Formula; Symmetry; Case; Method; Lowest optical-branch frequency at the BZ center (negative for an imaginary mode) [cm^-1]
TaW₄; Fmmm; -; EAM (force field); 69.21
ZrW₂; Fd3̄m; -3.6% equibiaxial strain in (001); EAM (force field); 77.97
HfSSe; P-3m1; -; PET-OMat-S+D3(BJ) (machine-learned potential); 26.87
Ti3Sn; Pm-3m; -0.75% uniaxial strain along [001]; SevenNet-l3i5 (machine-learned potential); 99.27